Computed values

Q: What does hybrid DFT (HSE06) give for triclinic bismuth nickelate (temperature: 300)?
A: The Γ_4ph/Γ_total of heat-carrying modes (300 K, BTE, HSE06) is 13.3 % and the phonon mean free path at which the normalized cumulative κ_L reaches 0.5 (BTE with HSE06, T = 300 K) is 34.3 nm.